Relaxed structures from a DFT study of these cases:
- C on O's site with added H near the interface of amorphous Al2O3 on amorphous InGa3Zn2O8
- C on O's site near the interface of amorphous Al2O3 on amorphous InGa3Zn2O8

They can include metastable forms and reference structures, such as a clean host or a free molecule. Learned potentials proposed many of the starting structures, and made any amorphous part.

A periodic cell (Al52CGa30HIn10O157Zn20, net moment 1 μB), relaxed in r2SCAN:
271
Lattice="11 0 0 0 11 0 0 0 25.3497" pbc="T T T"
Ga 8.362 3.906 0.232
O 7.866 9.37 0.229
O 0.281 9.903 0.288
In 2.519 3.899 0.424
Zn 7.557 0.323 0.71
Zn 3.607 0.67 0.677
O 5.622 7.194 0.759
Ga 9.584 9.084 0.929
Ga 5.542 5.232 0.957
Ga 3.428 7.337 1.008
O 5.79 3.186 1.207
O 3.684 5.466 1.157
O 8.942 5.463 1.163
In 10.974 6.186 1.241
O 1.507 7.722 1.197
O 8.971 2.819 1.616
O 2.987 2.287 1.668
Zn 10.919 2.87 1.69
O 3.288 10.101 1.73
O 0.355 0.989 1.764
Zn 1.438 9.698 1.905
O 8.978 10.549 2.139
O 6.265 0.344 2.176
O 0.774 4.467 2.324
O 9.861 7.79 2.329
Ga 6.029 2.087 2.619
O 6 5.495 2.803
Zn 8.297 6.393 2.775
O 3.918 7.817 2.785
O 7.257 7.985 3.133
Ga 10.282 0.377 3.156
Zn 8.679 3.655 3.287
Ga 5.613 7.276 3.318
Ga 2.81 2.007 3.449
Ga 3.845 9.857 3.453
In 7.28 10.006 3.467
O 0.369 9.827 3.601
O 4.636 2.532 3.864
Zn 4.763 4.566 3.906
O 0.953 6.722 3.884
O 7.261 2.432 3.957
Ga 10.704 8.066 3.964
O 2.854 0.342 4.127
Ga 1.259 4.816 4.074
O 9.988 1.851 4.281
O 8.712 5.223 4.312
Zn 2.798 7.138 4.346
O 5.413 9.777 4.4
O 1.741 2.945 4.568
O 3.1 5.205 4.679
O 8.643 10.671 4.936
O 2.954 8.919 5.052
Zn 1.594 10.342 5.124
Ga 8.297 1.51 5.231
O 5.143 7.221 5.156
Ga 5.48 2.437 5.563
O 5.891 4.251 5.627
O 10.028 7.988 5.643
Zn 10.696 2.903 5.841
O 0.513 4.694 5.822
Ga 4.635 8.861 5.98
O 6.646 1.147 6.148
In 7.801 4.977 6.216
Zn 4.791 5.856 6.405
O 8.751 2.856 6.515
In 2.43 3.855 6.524
Zn 10.738 6.313 6.606
O 4.033 2.425 6.732
In 9.096 9.55 6.69
O 0.537 10.299 6.68
O 4.551 10.448 7.013
O 7.064 9.135 7.202
O 0.934 2.434 7.412
Ga 6.334 10.805 7.432
O 9.182 5.715 7.497
O 1.331 7.055 7.461
Zn 1.521 0.577 7.734
O 3.624 5.088 7.74
O 6.3 5.997 7.651
O 4.213 8.04 7.792
Ga 0.844 8.747 7.751
O 8.77 0.234 8.075
Ga 4.435 1.902 8.443
In 8.007 2.228 8.499
O 10.111 8.878 8.482
O 6.11 1.166 8.736
Zn 2.872 6.708 8.698
Ga 3.859 9.778 8.679
In 6.172 7.808 8.785
O 3.127 0.737 8.89
Ga 5.427 4.824 8.935
O 2.021 9.532 8.879
O 7.108 4.004 9.132
Ga 0.322 2.723 9.165
Zn 8.768 5.155 9.284
O 9.624 3.224 9.558
O 5.49 9.697 9.638
O 0.203 0.87 9.696
O 4.478 3.288 9.652
O 1.549 3.957 9.758
Ga 9.555 10.913 9.764
O 7.82 7.29 9.934
Ga 9.547 7.901 9.932
O 4.83 6.274 9.965
Zn 1.861 0.031 10.341
O 10.149 6.235 10.331
Zn 6.283 0.234 10.62
O 8.206 0.998 10.575
O 2.136 6.942 10.634
Ga 3.012 3.331 10.736
O 9.807 9.481 10.995
In 0.79 5.385 11.22
O 2.937 9.812 11.324
O 2.396 1.747 11.46
In 9.132 2.608 11.671
Ga 4.315 6.378 11.747
Zn 7.786 6.378 11.714
Ga 2.135 8.31 11.915
O 3.279 4.698 11.978
O 5.252 1.016 12.055
O 0.054 3.487 12.113
O 8.328 4.58 12.095
H 5.821 4.345 12.329
O 6.003 6.941 12.35
Zn 3.61 0.181 12.512
Ga 1.018 1.637 12.743
O 10.223 1.149 12.926
O 8.449 7.875 12.917
Ga 9.816 9.107 12.854
O 3.429 7.489 12.982
O 0.583 8.336 13.023
Ga 5.959 2.117 13.332
O 0.663 5.682 13.328
C 5.658 4.072 13.376
O 1.881 0.112 13.478
O 7.818 2.365 13.492
Ga 6.69 8.263 13.502
Zn 3.558 3.914 13.723
O 6.568 10.05 13.7
Al 8.105 4.171 13.786
Al 0.264 4.083 13.896
O 1.585 2.852 14.004
Al 0.653 7.094 14.344
O 9.746 10.013 14.455
O 9.658 3.906 14.591
Ga 9.581 0.891 14.685
O 7.64 5.61 14.73
Al 3.708 7.501 14.809
Al 5.818 5.49 14.942
O 4.022 5.682 14.913
O 5.74 7.473 14.988
O 5.527 1.438 15.07
O 3.364 9.326 15.055
Al 2.002 10.501 15.104
Al 6.502 10.9 15.209
O 2.041 6.91 15.365
O 10.28 7.295 15.404
O 3.297 3.44 15.652
O 8.092 0.472 15.837
O 0.877 4.312 15.827
O 10.675 1.902 15.921
Al 1.598 2.534 15.852
Al 2.531 5.209 15.902
Al 8.661 6.58 15.899
O 2.378 0.95 16.039
Al 9.951 9.007 15.985
O 0.702 9.696 16.04
O 8.222 8.344 16.051
Al 4.844 2.728 16.177
O 5.892 4.17 16.293
Al 9.895 3.575 16.403
O 5.772 9.811 16.383
Al 6.519 8.15 16.67
Al 4.11 9.414 16.675
O 8.169 2.918 16.943
O 9.127 5.175 16.922
O 4.173 7.7 17.01
O 6.99 6.403 17.127
Al 7.368 4.524 17.269
Al 8.044 1.255 17.451
O 2.661 5.345 17.64
O 4.438 1.979 17.678
O 2.994 10.213 17.665
O 1.676 2.59 17.782
Al 1.233 9.646 17.758
Al 2.808 1.042 17.923
O 10.278 9.135 18.088
O 10.452 3.479 18.198
Al 2.991 7.024 18.151
O 1.511 7.986 18.237
O 6.631 0.619 18.294
O 9.456 0.829 18.448
Al 1.312 4.353 18.395
O 6.872 8.559 18.403
Al 0.038 1.811 18.518
O 1.006 0.229 18.577
O 0.233 5.741 18.619
Al 9.552 5.071 18.929
Al 7.367 6.889 18.89
Al 10.866 7.454 18.949
O 7.606 4.781 19.038
O 9.11 6.897 19.064
Al 5.257 1.577 19.221
Al 6.473 10.073 19.338
Al 9.547 10.262 19.328
O 3.516 0.957 19.674
O 4.834 9.372 19.686
O 3.574 6.819 19.784
O 6.074 2.935 20.133
O 2.002 4.248 20.095
O 6.082 6.467 20.057
O 0.579 1.915 20.239
O 8.05 10.041 20.198
Al 1.082 0.168 20.474
Al 6.284 4.727 20.488
O 5.849 0.487 20.615
Al 5.02 7.841 20.648
O 2.203 9.762 20.597
O 9.871 4.724 20.663
O 0.283 7.535 20.675
Al 3.879 10.49 20.682
Al 3.05 5.515 20.831
O 10.526 10.355 20.764
Al 1.4 3.036 21.262
O 4.481 4.628 21.395
Al 6.676 1.846 21.484
Al 0.126 5.857 21.515
Al 1.828 8.166 21.538
O 6.351 8.557 21.662
O 1.884 6.259 21.921
O 3.686 8.198 21.896
Al 7.702 9.567 21.881
O 8.356 2.352 21.982
O 7.29 4.895 22.023
Al 8.98 4.229 22.147
O 1.105 0.423 22.271
O 2.784 2.462 22.265
O 0.476 3.973 22.397
O 4.019 10.943 22.484
Al 10.72 10.19 22.588
Al 4.231 3.413 22.663
O 9.195 9.064 22.712
O 5.72 2.472 22.848
O 9.873 6.051 22.759
O 7.206 0.094 22.855
Al 2.58 0.832 23.049
O 0.915 8.847 23.041
Al 6.661 5.77 23.442
Al 8.532 1.352 23.465
O 5.085 6.392 23.472
Al 9.326 7.483 23.549
Al 4.296 7.915 23.497
Al 5.476 10.804 23.532
O 10.039 0.479 23.879
O 9.323 3.794 23.954
Al 0.088 3.975 24.078
O 7.662 7.11 24.056
O 5.455 9.15 24.171
O 4.112 3.499 24.427
O 2.961 8.021 24.647
O 2.159 0.557 24.702
Al 5.767 2.606 24.769
O 6.695 4.579 24.828
Al 1.133 8.398 24.786
O 5.179 0.873 24.901
O 7.592 1.917 24.869
O 0.975 5.174 24.999
O 10.344 7.709 24.991
O 0.559 2.602 25.091
Al 6.653 8.192 25.078
Al 0.45 0.756 25.237

A periodic cell (Al52CGa30HIn10O157Zn20, net moment 1 μB), relaxed in r2SCAN:
271
Lattice="11 0 0 0 11 0 0 0 25.3497" pbc="T T T"
Ga 8.369 3.903 0.24
O 7.874 9.366 0.237
O 0.289 9.9 0.296
In 2.525 3.896 0.432
Zn 7.566 0.319 0.716
Zn 3.613 0.668 0.683
O 5.63 7.191 0.768
Ga 9.591 9.081 0.938
Ga 5.549 5.229 0.964
Ga 3.435 7.335 1.015
O 5.798 3.182 1.214
O 3.691 5.464 1.163
O 8.95 5.46 1.17
In 10.982 6.183 1.248
O 1.515 7.719 1.204
O 8.978 2.816 1.624
O 2.995 2.284 1.675
Zn 10.925 2.868 1.698
O 3.296 10.099 1.737
O 0.363 0.986 1.772
Zn 1.446 9.695 1.913
O 8.987 10.546 2.147
O 6.274 0.338 2.182
O 0.782 4.463 2.331
O 9.87 7.787 2.338
Ga 6.037 2.081 2.625
O 6.009 5.49 2.808
Zn 8.306 6.388 2.783
O 3.927 7.815 2.791
O 7.266 7.981 3.139
Ga 10.291 0.373 3.165
Zn 8.685 3.65 3.295
Ga 5.622 7.271 3.321
Ga 2.818 2.003 3.455
Ga 3.854 9.854 3.46
In 7.289 10.002 3.474
O 0.378 9.824 3.609
O 4.645 2.526 3.87
Zn 4.774 4.561 3.912
O 0.964 6.719 3.89
O 7.269 2.425 3.964
Ga 10.714 8.062 3.973
O 2.862 0.338 4.135
Ga 1.269 4.813 4.08
O 9.997 1.847 4.289
O 8.721 5.218 4.319
Zn 2.81 7.133 4.352
O 5.423 9.776 4.407
O 1.749 2.942 4.575
O 3.11 5.2 4.683
O 8.653 10.665 4.945
O 2.964 8.915 5.059
Zn 1.604 10.337 5.132
Ga 8.307 1.504 5.239
O 5.152 7.217 5.159
Ga 5.49 2.43 5.568
O 5.901 4.244 5.632
O 10.044 7.985 5.654
Zn 10.703 2.902 5.848
O 0.524 4.692 5.828
Ga 4.646 8.857 5.985
O 6.656 1.142 6.157
In 7.812 4.973 6.224
Zn 4.803 5.851 6.407
O 8.76 2.852 6.523
In 2.44 3.85 6.529
Zn 10.751 6.309 6.618
O 4.041 2.417 6.737
In 9.107 9.544 6.698
O 0.552 10.294 6.692
O 4.563 10.443 7.021
O 7.076 9.129 7.211
O 0.942 2.433 7.419
Ga 6.347 10.799 7.441
O 9.195 5.707 7.504
O 1.341 7.05 7.478
Zn 1.531 0.579 7.739
O 3.637 5.081 7.742
O 6.312 5.992 7.653
O 4.226 8.035 7.796
Ga 0.856 8.744 7.764
O 8.776 0.23 8.081
Ga 4.443 1.894 8.447
In 8.016 2.224 8.506
O 10.122 8.878 8.493
O 6.119 1.16 8.744
Zn 2.891 6.704 8.701
Ga 3.871 9.77 8.685
In 6.184 7.8 8.792
O 3.134 0.73 8.895
Ga 5.438 4.816 8.937
O 2.036 9.516 8.898
O 7.118 4 9.137
Ga 0.33 2.72 9.173
Zn 8.782 5.156 9.295
O 9.632 3.221 9.566
O 5.501 9.689 9.647
O 0.211 0.865 9.701
O 4.487 3.281 9.657
O 1.56 3.953 9.765
Ga 9.562 10.908 9.771
O 7.837 7.269 9.935
Ga 9.56 7.895 9.942
O 4.842 6.267 9.962
Zn 1.87 0.026 10.347
O 10.185 6.236 10.326
Zn 6.29 0.231 10.629
O 8.214 0.995 10.581
Ga 3.022 3.322 10.742
O 2.189 6.933 10.663
O 9.809 9.477 11.004
In 0.813 5.382 11.23
O 2.946 9.813 11.338
O 2.401 1.741 11.467
In 9.137 2.608 11.677
Ga 4.288 6.389 11.735
Zn 7.768 6.377 11.722
Ga 2.141 8.318 11.937
O 3.279 4.692 11.983
O 5.257 1.02 12.059
O 0.061 3.485 12.119
O 8.334 4.585 12.098
H 5.819 4.354 12.337
O 5.986 6.953 12.341
Zn 3.616 0.185 12.523
Ga 1.022 1.635 12.75
O 10.226 1.148 12.934
O 8.44 7.875 12.921
Ga 9.812 9.101 12.863
O 3.427 7.49 13.004
O 0.581 8.332 13.03
Ga 5.963 2.122 13.337
O 0.675 5.678 13.337
C 5.661 4.076 13.384
O 1.885 0.11 13.487
O 7.822 2.369 13.494
Ga 6.678 8.264 13.5
Zn 3.562 3.919 13.732
O 6.566 10.052 13.704
Al 8.111 4.174 13.79
Al 0.269 4.08 13.902
O 1.589 2.848 14.012
Al 0.659 7.091 14.353
O 9.749 10.01 14.462
O 9.663 3.907 14.597
Ga 9.587 0.888 14.693
O 7.643 5.61 14.736
Al 3.711 7.5 14.827
O 4.025 5.68 14.926
Al 5.821 5.489 14.951
O 5.745 7.472 14.995
O 5.53 1.44 15.075
O 3.368 9.326 15.067
Al 2.006 10.5 15.114
Al 6.504 10.901 15.214
O 2.042 6.908 15.38
O 10.283 7.293 15.408
O 3.3 3.438 15.66
O 8.095 0.473 15.842
O 0.879 4.309 15.836
O 10.68 1.901 15.928
Al 1.602 2.532 15.86
Al 2.533 5.206 15.912
Al 8.664 6.579 15.905
O 2.382 0.949 16.049
Al 9.957 9.004 15.992
O 0.705 9.694 16.049
O 8.229 8.343 16.061
Al 4.848 2.727 16.184
O 5.897 4.168 16.301
Al 9.9 3.575 16.409
O 5.777 9.81 16.389
Al 6.526 8.15 16.675
Al 4.115 9.415 16.685
O 8.174 2.917 16.949
O 9.132 5.174 16.928
O 4.174 7.699 17.014
O 6.994 6.402 17.133
Al 7.373 4.522 17.276
Al 8.049 1.254 17.457
O 2.665 5.342 17.65
O 4.442 1.977 17.685
O 2.998 10.212 17.675
O 1.68 2.588 17.79
Al 1.237 9.645 17.767
Al 2.812 1.041 17.932
O 10.283 9.133 18.097
O 10.456 3.478 18.205
Al 2.994 7.022 18.158
O 1.515 7.984 18.245
O 6.636 0.617 18.301
Al 1.316 4.35 18.404
O 6.875 8.557 18.409
O 9.46 0.827 18.455
Al 0.042 1.81 18.526
O 1.01 0.228 18.585
O 0.238 5.74 18.627
Al 9.557 5.069 18.936
Al 7.371 6.888 18.896
O 7.611 4.78 19.045
Al 10.87 7.452 18.958
O 9.114 6.896 19.072
Al 5.262 1.576 19.229
Al 6.478 10.072 19.345
Al 9.552 10.261 19.336
O 3.521 0.956 19.682
O 4.839 9.371 19.694
O 3.58 6.817 19.791
O 6.079 2.933 20.139
O 2.007 4.246 20.103
O 6.087 6.466 20.064
O 0.583 1.914 20.247
O 8.055 10.039 20.205
Al 1.087 0.166 20.482
Al 6.289 4.726 20.496
O 5.855 0.486 20.621
O 2.207 9.76 20.605
O 9.876 4.722 20.67
O 0.288 7.533 20.683
Al 5.026 7.839 20.655
Al 3.884 10.488 20.689
Al 3.056 5.513 20.838
O 10.53 10.354 20.772
Al 1.406 3.034 21.27
O 4.487 4.626 21.402
Al 6.682 1.844 21.49
Al 0.132 5.855 21.522
Al 1.833 8.164 21.546
O 6.355 8.555 21.669
O 1.889 6.257 21.928
O 3.692 8.195 21.903
Al 7.708 9.564 21.888
O 8.362 2.35 21.989
O 7.295 4.893 22.03
Al 8.986 4.226 22.155
O 1.111 0.421 22.279
O 2.79 2.46 22.273
O 0.482 3.971 22.404
O 4.026 10.94 22.491
Al 10.725 10.188 22.595
Al 4.237 3.411 22.67
O 9.201 9.062 22.72
O 9.879 6.049 22.767
O 7.212 0.092 22.862
O 5.727 2.47 22.855
O 0.92 8.845 23.049
Al 2.587 0.83 23.056
Al 6.667 5.768 23.45
Al 8.538 1.349 23.471
O 5.091 6.39 23.48
Al 4.303 7.913 23.503
Al 5.483 10.801 23.538
Al 9.332 7.481 23.557
O 10.045 0.477 23.887
O 9.329 3.792 23.962
Al 0.095 3.972 24.085
O 7.669 7.108 24.063
O 5.462 9.147 24.178
O 4.118 3.496 24.434
O 2.166 0.554 24.709
O 2.967 8.018 24.654
Al 5.773 2.603 24.776
O 6.702 4.576 24.835
Al 1.14 8.396 24.793
O 5.185 0.871 24.908
O 7.599 1.913 24.876
O 0.983 5.171 25.006
O 10.351 7.707 24.998
O 0.565 2.599 25.098
Al 6.66 8.19 25.085
Al 0.456 0.754 25.245

A periodic cell (Al52CGa30HIn10O157Zn20, charge +1), relaxed in r2SCAN:
271
Lattice="11 0 0 0 11 0 0 0 25.3497" pbc="T T T"
Ga 8.361 3.895 0.227
O 7.862 9.376 0.226
O 0.28 9.906 0.289
In 2.524 3.9 0.417
Zn 7.54 0.326 0.707
Zn 3.611 0.676 0.678
O 5.627 7.194 0.758
Ga 9.579 9.095 0.922
Ga 5.548 5.238 0.954
Ga 3.423 7.332 1.011
O 5.792 3.196 1.206
O 3.687 5.463 1.165
O 8.931 5.458 1.165
In 10.962 6.191 1.234
O 1.504 7.722 1.205
O 8.97 2.819 1.624
O 2.98 2.292 1.672
Zn 10.917 2.878 1.683
O 3.272 10.12 1.745
O 0.355 0.996 1.765
Zn 1.427 9.695 1.91
O 8.964 10.554 2.141
O 6.254 0.356 2.184
O 0.753 4.478 2.33
O 9.844 7.796 2.32
Ga 6.014 2.099 2.619
O 5.993 5.5 2.808
Zn 8.282 6.406 2.76
O 3.91 7.82 2.784
Ga 10.271 0.388 3.143
O 7.243 7.989 3.152
Zn 8.659 3.683 3.271
Ga 5.6 7.279 3.326
Ga 2.783 2.009 3.448
Ga 3.821 9.882 3.464
In 7.258 10.01 3.463
O 0.343 9.832 3.603
O 4.612 2.547 3.855
Zn 4.721 4.58 3.874
O 0.914 6.73 3.906
O 7.237 2.466 3.965
Ga 10.667 8.078 3.961
Ga 1.225 4.825 4.076
O 2.821 0.353 4.154
O 9.972 1.845 4.289
O 8.708 5.241 4.312
Zn 2.766 7.145 4.311
O 5.388 9.789 4.41
O 1.714 2.952 4.571
O 3.072 5.214 4.683
O 8.593 10.684 4.949
O 2.913 8.92 5.041
Zn 1.552 10.34 5.135
Ga 8.279 1.527 5.22
O 5.123 7.227 5.166
Ga 5.466 2.47 5.542
O 5.862 4.283 5.619
O 9.974 7.991 5.636
Zn 10.682 2.9 5.83
O 0.482 4.696 5.828
Ga 4.582 8.857 5.966
O 6.624 1.183 6.151
In 7.775 4.994 6.193
Zn 4.752 5.854 6.399
O 8.727 2.877 6.519
In 2.41 3.856 6.506
Zn 10.686 6.319 6.562
O 4.021 2.444 6.718
In 9.066 9.566 6.685
O 0.468 10.281 6.684
O 4.495 10.447 6.999
O 7.031 9.16 7.208
O 0.909 2.446 7.43
Ga 6.274 10.816 7.374
O 9.136 5.746 7.511
O 1.247 7.046 7.488
Zn 1.452 0.564 7.745
O 6.256 6 7.67
O 3.579 5.098 7.752
O 4.138 8.041 7.789
Ga 0.776 8.739 7.774
O 8.785 0.252 8.08
Ga 4.407 1.898 8.419
In 7.968 2.216 8.477
O 10.037 8.853 8.51
O 6.082 1.149 8.721
Zn 2.797 6.704 8.693
Ga 3.796 9.785 8.665
In 6.099 7.833 8.752
O 3.089 0.751 8.875
Ga 5.367 4.834 8.933
O 1.955 9.566 8.867
O 7.045 3.984 9.147
Ga 0.269 2.722 9.163
Zn 8.683 5.102 9.235
O 9.565 3.207 9.591
O 4.421 3.288 9.623
O 5.403 9.686 9.644
O 0.183 0.875 9.704
Ga 9.556 10.884 9.755
O 1.44 3.967 9.859
O 4.782 6.289 9.993
O 7.657 7.424 10.025
Ga 9.403 7.917 9.957
Zn 1.87 0.068 10.35
Zn 6.268 0.189 10.562
O 8.185 0.944 10.598
O 9.799 6.203 10.556
O 1.9 6.958 10.566
Ga 2.968 3.34 10.715
O 9.808 9.469 11.011
In 0.608 5.436 11.225
O 2.921 9.793 11.29
O 2.384 1.757 11.473
In 9.159 2.463 11.7
Zn 7.82 6.356 11.732
Ga 4.415 6.345 11.789
Ga 2.106 8.282 11.856
O 3.435 4.641 11.965
O 5.329 0.964 12.062
O 10.693 3.76 12.196
H 5.538 4.298 12.273
O 7.675 4.327 12.299
Zn 3.771 0.005 12.528
O 6.062 6.81 12.524
Ga 1.155 1.428 12.828
O 10.371 1.07 12.854
O 3.464 7.507 12.893
O 8.502 7.845 12.936
Ga 9.858 9.106 12.867
C 6.279 4.036 13.012
O 0.612 8.324 13.044
Ga 6.184 2.047 13.267
O 0.842 5.681 13.361
O 2.071 0.008 13.526
Ga 6.784 8.254 13.567
O 8.107 2.147 13.69
Zn 3.254 3.946 13.678
O 6.584 10.036 13.727
O 1.508 2.84 13.94
Al 0.24 4.129 13.915
Al 8.108 4.032 14.029
Al 0.738 7.102 14.385
O 9.745 10.044 14.444
Ga 9.51 0.941 14.63
O 9.694 3.976 14.696
O 4.109 5.62 14.71
O 7.734 5.633 14.749
Al 3.791 7.486 14.712
Al 5.92 5.524 14.775
O 5.598 1.468 14.996
O 5.768 7.464 15.008
O 3.455 9.271 15.071
Al 2.103 10.456 15.18
Al 6.529 10.886 15.246
O 2.17 6.905 15.362
O 10.346 7.301 15.428
O 3.342 3.423 15.553
Al 1.575 2.54 15.845
O 0.972 4.332 15.794
O 8.11 0.42 15.897
O 10.673 1.921 15.887
Al 2.627 5.207 15.89
Al 8.727 6.581 15.942
O 2.393 0.981 16.016
O 8.249 8.332 16.042
Al 9.973 9.031 15.976
O 0.739 9.677 16.029
Al 4.896 2.737 16.114
O 5.959 4.185 16.147
O 5.806 9.798 16.413
Al 9.887 3.547 16.469
Al 6.546 8.129 16.716
Al 4.163 9.351 16.715
O 8.156 2.914 16.933
O 9.153 5.165 16.966
O 4.287 7.664 17.099
O 7.031 6.403 17.162
Al 7.368 4.55 17.273
Al 8.063 1.242 17.475
O 4.483 2.008 17.626
O 2.74 5.326 17.628
O 2.997 10.217 17.585
O 1.701 2.601 17.765
Al 1.244 9.634 17.762
Al 2.838 1.053 17.892
O 10.316 9.133 18.086
O 10.468 3.457 18.213
Al 3.044 7.008 18.173
O 1.558 7.973 18.225
O 6.645 0.619 18.309
Al 1.371 4.355 18.398
O 6.935 8.562 18.432
O 9.485 0.83 18.458
Al 0.067 1.8 18.541
O 1.041 0.23 18.568
O 0.273 5.726 18.594
Al 9.582 5.065 18.939
Al 7.405 6.886 18.926
Al 10.912 7.438 18.948
O 7.618 4.771 19.048
O 9.152 6.889 19.077
Al 5.281 1.583 19.197
Al 9.57 10.256 19.332
Al 6.493 10.067 19.362
O 3.554 0.958 19.619
O 4.842 9.365 19.659
O 3.589 6.809 19.813
O 6.087 2.925 20.132
O 2.031 4.251 20.101
O 6.1 6.465 20.069
O 0.617 1.909 20.244
O 8.076 10.079 20.213
Al 1.109 0.158 20.478
Al 6.293 4.72 20.497
O 5.837 0.477 20.615
Al 5.035 7.844 20.649
O 2.243 9.771 20.59
O 9.902 4.719 20.668
O 0.331 7.518 20.669
Al 3.924 10.51 20.671
O 10.56 10.336 20.758
Al 3.072 5.513 20.865
Al 1.422 3.038 21.268
O 4.503 4.619 21.405
Al 6.684 1.831 21.487
Al 0.156 5.851 21.538
Al 1.857 8.171 21.544
O 6.37 8.585 21.631
O 3.707 8.206 21.901
Al 7.722 9.584 21.888
O 8.366 2.354 21.975
O 7.304 4.895 22.024
O 1.91 6.257 21.954
Al 8.988 4.225 22.143
O 1.118 0.418 22.273
O 2.803 2.451 22.259
O 0.506 3.98 22.403
O 4.033 10.948 22.482
Al 10.736 10.19 22.589
Al 4.245 3.401 22.665
O 9.211 9.068 22.713
O 9.887 6.05 22.763
O 7.215 0.108 22.854
O 5.732 2.463 22.852
O 0.93 8.847 23.041
Al 2.592 0.826 23.052
Al 6.67 5.77 23.441
Al 8.547 1.368 23.467
O 5.096 6.398 23.469
Al 9.334 7.484 23.546
Al 4.299 7.916 23.505
Al 5.486 10.809 23.534
O 10.05 0.486 23.878
O 9.332 3.785 23.95
O 7.67 7.114 24.05
Al 0.096 3.978 24.079
O 5.464 9.151 24.163
O 4.117 3.494 24.426
O 2.166 0.557 24.704
O 2.964 8.022 24.655
Al 5.774 2.608 24.77
O 6.699 4.578 24.824
Al 1.136 8.399 24.788
O 5.193 0.872 24.912
O 7.601 1.926 24.873
O 0.978 5.178 25.005
O 10.347 7.713 24.99
O 0.569 2.606 25.092
Al 6.657 8.191 25.073
Al 0.456 0.76 25.236
